When Mo substituting for Ti in SrTiSi2O7 (Cmcm) (1 in 4) is calculated with DFT-PBEsol, the calculated widest band gap in the vicinity of the Fermi level is 3.519 eV and the calculated energy of the lowest unoccupied state relative to the highest occupied state is 0.223 eV.
We ran DFT-r2SCAN on K substituting for Sc in thortveitite (Sc2Si2O7) (C2/m) (1 in 6) and found that its calculated widest band gap in the vicinity of the Fermi level is 4.748 eV and its calculated energy of the lowest unoccupied state relative to the highest occupied state is 0.145 eV.
We ran PBEsol+D3 on Al incorporated on the Zn sublattice (Al_Zn) in MgCdZn2S4 (I-42m) (1 of 8 replaced) and found that its calculated widest band gap in the vicinity of the Fermi level is 2.082 eV and its calculated energy of the lowest unoccupied state relative to the highest occupied state is 0.000 eV.
When a neutral S monovacancy (V_S) (6-fold site) in Ca3Y3AgS8 (R-3m) (calculated in a cell of 30 atoms) is calculated with DFT-HSE06, the calculated widest band gap in the vicinity of the Fermi level is 1.256 eV and the calculated energy of the lowest unoccupied state relative to the highest occupied state is 1.256 eV.
We ran DFT-r2SCAN on Cs incorporated on the Ra sublattice (Cs_Ra) in rock-salt RaO (1 of 16 replaced) and found that its calculated widest band gap in the vicinity of the Fermi level is 2.312 eV and its calculated energy of the lowest unoccupied state relative to the highest occupied state is 0.000 eV.
We ran DFT-HSE06 on BaTa6O16 (Amm2) and found that its calculated widest band gap in the vicinity of the Fermi level is 3.745 eV and its calculated energy of the lowest unoccupied state relative to the highest occupied state is 3.745 eV.
We ran DFT-HSE06 on a neutral Hg-on-Cd antisite (Hg_Cd) (site 7 of 7) in ordered Cd0.875Hg0.125S (P3m1) (calculated in a cell of 48 atoms) and found that its calculated widest band gap in the vicinity of the Fermi level is 1.597 eV and its calculated energy of the lowest unoccupied state relative to the highest occupied state is 1.597 eV.
We ran DFT-HSE06 on SiP2O7 (P21/c) and found that its calculated widest band gap in the vicinity of the Fermi level is 7.498 eV and its calculated energy of the lowest unoccupied state relative to the highest occupied state is 7.498 eV.
When a neutral Li interstitial in TlGeVCl6 (P312) (27-atom cell) is calculated with WC, the calculated widest band gap in the vicinity of the Fermi level is 1.299 eV and the calculated energy of the lowest unoccupied state relative to the highest occupied state is 0.000 eV.
When Ti substituting for Zn in spinel ZnGa2O4 (Fd-3m) (1 in 4) is calculated with DD-PBE0 (remark: doubtful: the moment doesn't fit the electron count, so bands are partly filled on this k-mesh), the calculated widest band gap in the vicinity of the Fermi level is 3.868 eV, the calculated energy of the lowest unoccupied state relative to the highest occupied state is 0.000 eV, the total spin moment per cell is 1.75 μ_B and the maximum atom-resolved spin moment is 1.287 μ_B.
We ran HISS on Na incorporated on the Ga sublattice (Na_Ga) in GaAs (1 of 16 replaced) and found that its calculated widest band gap in the vicinity of the Fermi level is 1.337 eV and its calculated energy of the lowest unoccupied state relative to the highest occupied state is 0.000 eV. Experiment gives undoped GaAs (F-43m) a band gap of 1.42 eV (300 K, bulk).
We ran DFT-HSE06 on Si substituting for Ga (site 1 of 3) in Ga3Al4P6As (Cm) (1 in 9) and found that its calculated widest band gap in the vicinity of the Fermi level is 2.054 eV and its calculated energy of the lowest unoccupied state relative to the highest occupied state is 0.000 eV.